DFT results

- SrSb2(010) surface (space group P21/m), 8.7 Å film: HSE06 E_vac − EF 3.45 eV
- Ta5RhPt4(101) surface (space group P4/mmm), 11.1 Å film: GGA-PBEsol E_vac − EF 4.72 eV
- CaLa4Au5, (110) film, about 10 Å thick ({110} on the underlying cubic axes), with Li for the outermost Ca: GGA-PBEsol E_vac − EF 2.86 eV
- CaPtGa2(010) surface (space group Cmcm), 10.1 Å film: HSE06 E_vac − EF 2.77 eV
- Au2CuZn4(0001) surface (space group R-3m), 13.6 Å film: OFR2 E_vac − EF 4.09 eV
- PtAs (space group P63/mmc), (10-10) surface, 10.1 Å film: HISS E_vac − EF 5.08 eV
- Sc2In3 (space group P4/m), (100) surface, 17.7 Å film: HISS E_vac − EF 3.92 eV
- YSc4 (space group I4/mmm), (110) surface, 4.7 Å film: r²SCAN E_vac − EF 2.70 eV